Simulation summary

the reaction CH3C(CH2)C(CH2)(CH3)O* → CH3C(CH)C(CH2)(CH3)O* + H* on Ru(0001); harmonic transition-state theory on optB88-vdW//rev-vdW-DF2 (remark: the same calculation in rev-vdW-DF2 missed its lab check on barriers); log₁₀ of the forward rate constant kf (s⁻¹) at 200 °C 9.3; log₁₀ of the forward rate constant kf (s⁻¹) at 300 °C 10.0; log₁₀ of the forward rate constant kf (s⁻¹) at 400 °C 10.4; log10 of the backward rate constant in site⁻¹ s⁻¹ at 300 °C and unit coverages 7.5
elementary step Ir(CH2CHCH2)3* + * → Ir(CH2CHCH2)2(CH2CCH2)* + H* on Ir(211); harmonic transition-state theory on rev-vdW-DF2 (remark: this method missed its lab check on barriers); log₁₀ of the forward rate constant kf (s⁻¹) at 200 °C 1.6; log₁₀ of the forward rate constant kf (s⁻¹) at 300 °C 3.5; log₁₀ of the forward rate constant kf (s⁻¹) at 400 °C 4.9; log10 of the backward rate constant in site⁻¹ s⁻¹ at 300 °C and unit coverages -5.5; log10 γ at 300 °C, γ = reaction probability per gas-surface collision 0.0
the reaction Mo(cyclo[CCHCHCHCH])(CH2CHCH2)(CO)2* → Mo(CH2CHCH2)(CO)2* + cyclo[CCHCHCHCH]* on Mo(110); harmonic transition-state theory on r2SCAN+rVV10//rev-vdW-DF2 (remark: the same calculation in rev-vdW-DF2 missed its lab check on barriers); log₁₀ of the forward rate constant kf (s⁻¹) at 200 °C 8.2; log₁₀ of the forward rate constant kf (s⁻¹) at 300 °C 9.0; log₁₀ of the forward rate constant kf (s⁻¹) at 400 °C 9.6; log10 of the backward rate constant in site⁻¹ s⁻¹ at 300 °C and unit coverages 6.5
elementary step C2H5* + * → C2H4* + H* on Rh(211); harmonic transition-state theory on RPBE//rev-vdW-DF2; log₁₀ of the forward rate constant kf (s⁻¹) at 200 °C 10.9; log₁₀ of the forward rate constant kf (s⁻¹) at 300 °C 11.2; log₁₀ of the forward rate constant kf (s⁻¹) at 400 °C 11.5; log10 of the backward rate constant in site⁻¹ s⁻¹ at 300 °C and unit coverages 8.1
*Al(CH3)Cl2 → *Al(CH3)Cl + *Cl on the Al/Ni-terminated NiAl(110) facet; harmonic transition-state theory on r2SCAN+rVV10//rev-vdW-DF2 (remark: the same calculation in rev-vdW-DF2 missed its lab check on barriers); log₁₀ of the forward rate constant kf (s⁻¹) at 200 °C 9.3; log₁₀ of the forward rate constant kf (s⁻¹) at 300 °C 10.0; log₁₀ of the forward rate constant kf (s⁻¹) at 400 °C 10.4; log10 of the backward rate constant in site⁻¹ s⁻¹ at 300 °C and unit coverages 10.8; log10 γ at 300 °C, γ = reaction probability per gas-surface collision 0.0
reaction Al(EtCp)(CH3)* → Al(CH3)* + (EtCp)* on Al/Co-terminated CoAl(110); harmonic transition-state theory on optB88-vdW//rev-vdW-DF2 (remark: the same calculation in rev-vdW-DF2 missed its lab check on barriers); log₁₀ of the forward rate constant kf (s⁻¹) at 200 °C 8.3; log₁₀ of the forward rate constant kf (s⁻¹) at 300 °C 9.2; log₁₀ of the forward rate constant kf (s⁻¹) at 400 °C 9.8; log10 of the backward rate constant in site⁻¹ s⁻¹ at 300 °C and unit coverages 7.2
reaction TiCpCl2* → TiCpCl* + Cl* on Si-terminated C49-TiSi2(021) (axes a < c < b); harmonic transition-state theory on r2SCAN+rVV10//rev-vdW-DF2 (remark: the same calculation in rev-vdW-DF2 missed its lab check on barriers; the surface itself rearranges; a much lower path may exist); log₁₀ of the forward rate constant kf (s⁻¹) at 200 °C 2.7; log₁₀ of the forward rate constant kf (s⁻¹) at 300 °C 4.6; log₁₀ of the forward rate constant kf (s⁻¹) at 400 °C 5.9; log10 of the backward rate constant in site⁻¹ s⁻¹ at 300 °C and unit coverages 3.3
dissociation of adsorbed SiF3N(CH3)2 into adsorbed SiF2N(CH3)2 and an adsorbed F atom on Si-terminated MnP-type RhSi(011) (axes b < a < c); harmonic transition-state theory on optB88-vdW//rev-vdW-DF2 (remark: the same calculation in rev-vdW-DF2 missed its lab check on barriers; the saddle is mainly another motion than the bond's breaking); log₁₀ of the forward rate constant kf (s⁻¹) at 200 °C 9.3; log₁₀ of the forward rate constant kf (s⁻¹) at 300 °C 9.8; log₁₀ of the forward rate constant kf (s⁻¹) at 400 °C 10.2; log10 of the backward rate constant in site⁻¹ s⁻¹ at 300 °C and unit coverages -1.4; log10 γ at 300 °C, γ = reaction probability per gas-surface collision -0.6
elementary step cyclo[C(O)CH2CHCHCHCHCHCH]* + O* -> cyclo[C(O)CHCHCHCHCHCHCH]* + OH* on the Cu(111) surface; harmonic transition-state theory on optB88-vdW//rev-vdW-DF2 (remark: the same calculation in rev-vdW-DF2 missed its lab check on barriers); log10(kf/s⁻¹) at 200 °C, per site at unit coverages 6.6; log10(kf/s⁻¹) at 300 °C, per site at unit coverages 7.8; log10(kf/s⁻¹) at 400 °C, per site at unit coverages 8.6; log10 of the backward rate constant in site⁻¹ s⁻¹ at 300 °C and unit coverages 4.3
the reaction RuF* + H* → Ru* + HF* on Ru/Si-terminated CsCl-type RuSi(110); harmonic transition-state theory on rev-vdW-DF2 (remark: this method missed its lab check on barriers; the saddle is only one stage's, and another may be higher; DFT didn't follow the whole path); log10(kf/s⁻¹) at 200 °C, per site at unit coverages 2.5; log10(kf/s⁻¹) at 300 °C, per site at unit coverages 4.6; log10(kf/s⁻¹) at 400 °C, per site at unit coverages 6.0; log10 of the backward rate constant in site⁻¹ s⁻¹ at 300 °C and unit coverages 12.5
reaction Ir(CH3CH(CH2)CH3)(CO)3* → Ir(CH3C(CH2)CH3)(CO)3* + H* on Al/Ir-terminated IrAl(110); harmonic transition-state theory on rev-vdW-DF2 (remark: this method missed its lab check on barriers; further bonds break past the saddle); log₁₀ of the forward rate constant kf (s⁻¹) at 200 °C 7.9; log₁₀ of the forward rate constant kf (s⁻¹) at 300 °C 8.9; log₁₀ of the forward rate constant kf (s⁻¹) at 400 °C 9.5; log10 of the backward rate constant in site⁻¹ s⁻¹ at 300 °C and unit coverages 5.4